formula  space group  functional  ⟨mh*⟩ (HSE06) [mₑ]
CuN3  I41/amd  HSE06 with spin-orbit coupling where it matters, averaged at 300 K, over all directions  0.79